{"formula": "CoAuIn3", "sg": "P3m1", "case": "at 6 GPa", "xc": "PBEsol", "resistivity at 300 K [μΩ cm]": 9}
{"formula": "Nb5MoCN5", "sg": "P3m1, #156", "xc": "PBEsol", "volume [Å³ per atom]": 11}
{"formula": "SnHg2MgTe4", "sg": "I-4, #82", "xc": "r2SCAN", "volume [Å³ per atom]": 38}
{"formula": "CoMo3", "sg": "Immm, #71", "xc": "HISS", "remark": "without LO-TO splitting", "top optical phonon [cm⁻¹]": 273}
{"formula": "ordered HgPbTe0.5Se1.5", "sg": "Fmm2, #42", "xc": "PBEsol", "energy of formation [eV per atom]": -0.2}
{"formula": "HfPdGa2", "sg": "P4/mmm, #123", "xc": "r2SCAN", "resistivity at 300 K [μΩ cm]": 20}
{"formula": "BaAu2SiTe3Se", "sg": "P1, #1", "case": "+1.6% uniaxial strain parallel to [100]", "xc": "HSE06", "computed band gap [eV]": 1.5}
{"formula": "ordered Cd0.25Hg0.75S0.25Te0.75", "sg": "Amm2, #38", "case": "(001)-plane biaxial strain: +1.6%", "xc": "r2SCAN", "longest distance from S to its first shell of neighbours [Å]": 2.653, "strain normal to the (001) plane [%]": -2.381}